Compound, Symmetry, Case, Functional, Remark, Result
tetragonal rutile SnO2, -, "Bi incorporated on the Sn sublattice, N↑ − N↓ equivalent to 0 μB at q = +1 and 1 μB at q = 0", HSE06 + one-dimensional multiphonon theory, "from an extrapolated curve; near or past the s-wave limit, so it only shows fast capture; such values missed their lab check badly, and real capture can be far faster", direct multiphonon capture cross-section at 300 K (electron capture at charge +1) 6.1e-13 cm²; direct multiphonon capture cross-section at 150 K (electron capture at charge +1) 1.1e-12 cm²; direct multiphonon capture cross-section at 450 K (electron capture at charge +1) 4.5e-13 cm²; direct multiphonon capture coefficient at 300 K (electron capture at charge +1) 1.5e-05 cm³/s; activation energy of the capture cross-section near 300 K (electron capture at charge +1) -0.02 eV
GaN, -, "interstitial Ta atom, N↑ − N↓ equivalent to 0 μB at q = +3 and 1 μB at q = +2", DD-r2SCAN + one-dimensional multiphonon theory with HSE06 coupling, "the same atoms are lower as another defect; from an extrapolated curve; other routes probably dominate; depends on where the coupling is taken; such values missed their lab check badly, and real capture can be far faster", direct multiphonon capture cross-section at 300 K (electron capture at charge +3) 1.8e-18 cm²
4H-SiC, -, "O incorporated on the C sublattice neighboring a C-site vacancy, at the h site of C and the k site of C, spin moment 1 μB in charge state +3 and 0 μB in charge state +2", HISS + one-dimensional multiphonon theory with HSE06 coupling, "one charge is never the lowest (negative U); the pair isn't bound at some charges; the repulsion is overstated; such values missed their lab check badly, and real capture can be far faster", direct multiphonon capture cross-section at 300 K (hole capture at charge +2) 7e-20 cm²
monoclinic HfO2, "P21/c, no. 14", "Si incorporated on the Hf sublattice neighboring W incorporated on the Hf sublattice, spin magnetic moments of 1 and 2 μB in charge states +1 and 0, respectively, metastable in charge state 0", HSE06 + one-dimensional multiphonon theory, "other routes probably dominate; such values missed their lab check badly, and real capture can be far faster", direct multiphonon capture cross-section at 300 K (electron capture at charge +1) 4.4e-15 cm²; direct multiphonon capture cross-section at 150 K (electron capture at charge +1) 5.1e-15 cm²; direct multiphonon capture cross-section at 450 K (electron capture at charge +1) 5.3e-15 cm²; direct multiphonon capture coefficient at 300 K (electron capture at charge +1) 4.2e-08 cm³/s; activation energy of the capture cross-section near 300 K (electron capture at charge +1) 0.01 eV
θ-Al2O3, C2/m, "interstitial H, net spin 0 μB at charge +1 and 1 μB at charge 0", HISS + one-dimensional multiphonon theory with HSE06 coupling, "one charge is never the lowest (negative U); the carrier changes its orbital on the way; from an extrapolated curve; other routes probably dominate; such values missed their lab check badly, and real capture can be far faster", direct multiphonon capture cross-section at 300 K (electron capture at charge +1) 3.9e-15 cm²
ZnO, -, "Ga incorporated on the Zn sublattice neighboring a Zn-site vacancy, N↑ − N↓ equivalent to 1 μB at q = 0 and 0 μB at q = -1", DD-r2SCAN + one-dimensional multiphonon theory with HSE06 coupling, "the carrier changes its orbital on the way; such values missed their lab check badly, and real capture can be far faster", direct multiphonon capture cross-section at 300 K (electron capture at charge 0) 1.4e-19 cm²
wurtzite AlN, P63mc, "As on Al's site, net spin 1 μB at charge -1 and 0 μB at charge -2", HISS + one-dimensional multiphonon theory with HSE06 coupling, "one charge is never the lowest (negative U); such values missed their lab check badly, and real capture can be far faster", direct multiphonon capture cross-section at 300 K (electron capture at charge -1) 1.2e-18 cm²
bixbyite In2O3, Ia-3, "Mo on In's site next to a vacancy of In, on the In site with 6 O neighbours at a mean 2.18 Å and the In site with 6 O neighbours at a mean 2.19 Å, net spin 1 μB at charge +1 and 0 μB at charge 0", HSE06 + one-dimensional multiphonon theory, "one charge is never the lowest (negative U); the carrier changes its orbital on the way; the host also self-traps holes; from an extrapolated curve; such values missed their lab check badly, and real capture can be far faster", direct multiphonon capture cross-section at 300 K (hole capture at charge 0) 7e-15 cm²; direct multiphonon capture cross-section at 150 K (hole capture at charge 0) 1.1e-14 cm²; direct multiphonon capture cross-section at 450 K (hole capture at charge 0) 5e-15 cm²; direct multiphonon capture coefficient at 300 K (hole capture at charge 0) 3.7e-08 cm³/s; activation energy of the capture cross-section near 300 K (hole capture at charge 0) -0.02 eV